Computed values

Q: What does evGW0@PBEsol give for Mg3SnSi2O8 (C2/m) (+1% biaxial strain in the (100) plane)?
A: The computed direct gap E_g,dir is 4.383 eV.

Task: estimate the PBEsol+DMFT result for Ta4Ti3 (P6/mmm).
Answer: long-time d-shell moment in the paramagnet (maximum over sites) 0.211 Bohr magnetons, maximum instantaneous local moment of a d shell 1.633 Bohr magnetons and quasiparticle mass enhancement factor m*/m_b 1.107

Q: What does GGA-PBEsol give for GaRu3 (Fm-3m)?
A: The ΔH_f is 0.1 eV/atom.

Task: estimate the N12-SX result for Ca2WSeO8 (P2/c) (+0.75% uniaxial strain along [100]).
Answer: computed direct gap E_g,dir 5.986 eV

Q: What does HSE12 give for CaHPZn (R-3m)?
A: The computed direct gap E_g,dir is 3.308 eV and the direction-averaged hole mass m_h (harmonic mean) is 0.310 m_0.

Q: What does r²SCAN give for Ag3Cl6Rb (Cmmm)?
A: The lattice constant a is 9.301 angstrom, the b lattice parameter is 13.79 angstrom, the cell parameter along the c axis is 4.102 angstrom, the D_calc is 3.923 g/cc and the mean nearest-neighbour distance is 2.541 angstrom.

Task: estimate the AM05 result for Ca2Ir4GaSi3 (P-4m2).
Answer: V/N 17 Å³ per atom

Q: What does SOGGA give for Fe2Pd3Pt2Ni (Amm2) (-4.5% uniaxial strain along [010], other dimensions held) (remark: doubtful)?
A: The elastic strain energy is 39.80 meV per atom.

Task: estimate the MACE-MPA-0 (machine-learned potential) result for MnNb3O6 (P6_322).
Answer: K_0 126 GPa

Q: What does vdW-DF2 give for Ni5Cu7 (P3m1) (+1.2% biaxial strain in the (0001) plane)?
A: The density of states within about 0.4 eV of the Fermi energy is 0.954 states/eV per atom and the max. atomic spin moment m_s is 0.407 Bohr magnetons.

Task: estimate the GGA-PBEsol result for Pt2Pd3Si4 (P3m1).
Answer: density of states within about 0.2 eV of the Fermi energy 0.400 states/eV per atom

Q: What does HSE give for Mg5PbSSe5 (R3)?
A: The V/N is 27 Å³ per atom.

Task: estimate the GGA-PBEsol result for Mo3W (Fm-3m) (P = 5 GPa).
Answer: longitudinal sound velocity v_l (polycrystalline) 6.235 km/s, S-wave velocity of the polycrystalline material 3.321 km/s and Debye temperature Θ_D from the average sound velocity 446.3 K

Q: What does SevenNet-l3i5 (machine-learned potential) give for Ge4Ni3Sr2Zn (P-4m2)?
A: The ΔH_f is -0.5 eV/atom.

Q: What does DFT-LDA give for CsN2V (Fd-3m)?
A: The computed direct gap E_g,dir is 0.545 eV.

Q: What does DFT-LDA give for CdSnS (P3m1)?
A: The density of states within about 0.2 eV of the Fermi energy is 0.326 states/eV per atom and the avg. Fermi velocity v_F is 7.272 10⁵ m/s.